formula, space group, theory, result
La2Ni4Ge3As, P4mm, r²SCAN, ρ × λ (worst axis) 14.3 ×10⁻¹⁶ Ω m²
C18H15N3O, P2_1, HSE06, calculated minimum direct energy gap 3.86 eV; calculated band gap with SOC 3.83 eV
C6H15NO4, P-3, r²SCAN+rVV10, E above hull 236 meV per atom; cohesive energy per atom 4.11 eV per atom; ρ_calc 1.47 g/cm^3
Cs3BrCl2, P-3m1, r²SCAN+rVV10, magnitude of the Cl quadrupole coupling constant 0.264 MHz; highest nuclear quadrupole resonance frequency of chlorine 0.132 MHz
PdZr3, Cmcm, r²SCAN, spectral extent of optical hyperbolicity 0.00 eV; average interband ε₂ between 800 and 2500 nm 50
HfFeRhAl, F-43m, r²SCAN, calculated direct-gap volume deformation potential a_V -0.96 eV; slope of ln(magnetic moment) vs. ln(volume) 10.6; hydrostatic bulk modulus 176 GPa
PtRuZr2Sb2, I-42d, r²SCAN+SOC, r²SCAN energy gap with spin-orbit interaction 1.33 eV
Mg5Ni6In, Cmmm, r²SCAN, nickel 3d density of states at the Fermi energy per eV per nickel atom 0.37; indium 5s density of states at the Fermi energy per eV per indium atom 0.050; indium 5p density of states at the Fermi energy per eV per indium atom 0.40